Calculated properties

NaCaP in P-62m by r²SCAN => volume 22.6 Å³/atom
LuY3AgAu3 in R-3m, no spin by r²SCAN => energy of formation -0.77 eV/atom
triclinic Y3NCl6 in P-1, no. 2 by r²SCAN+rVV10 => theoretical least direct gap 3.77 eV
rhombohedral manganous ferrite in R3m, no. 160 by r²SCAN+U => largest atomic moment 4.12 μB, magnetisation 0.75 T, lead of parallel spins over the best other order -222 meV per magnetic atom; vs lab value: MnFe2O4 (spinel, Fd-3m): ordered moment = 4.6 μB (powder, for Mn, 4.2 K, mean over tetrahedral A site, about 81% Mn, rest Fe, neutron diffraction), saturation magnetisation = 0.52 T
hexagonal Ni2In in P63/mmc, no. 194 by GGA-PBE => density 9.09 g/cm³, energy above competing phases 109 meV/atom, cohesive energy 3.96 eV/atom, states at Fermi level 0.55 per eV per atom
monoclinic technetium(IV) chloride in P2/c, no. 13, kelvin: 600 by PBEsol+DMFT on the frontier bands at 600 K, paramagnetic => paramagnet's gap by DMFT on the frontier bands 3.5 eV, paramagnet's lasting local moment along one axis by DMFT on the frontier bands 3 μB, instantaneous local moment along one axis by DMFT on the frontier bands 2.99 μB
NaCl-type zinc telluride by GGA-PBE => net moment 0.00 μB/atom
hexagonal lanthanum sesquioxide by r²SCAN+rVV10 => net moment 0.00 μB/atom
trigonal CaGaGeH in P3m1, no. 156 by r²SCANh => energy of formation -0.54 eV/atom
hexagonal Cs2Fe2O3Se in P63mc, no. 186 by r²SCAN => largest atomic moment 3.39 μB, magnetisation 0.00 T, lead of parallel spins over the best other order -546.6 meV per magnetic atom
MgIr3B in Pm-3m by r²SCAN => energy of formation -0.30 eV/atom
monoclinic Al2Ta4O13 in C2/m, no. 12 by GGA-PBE => density 6.69 g/cm³, energy above competing phases 16 meV/atom, cohesive energy 7.09 eV/atom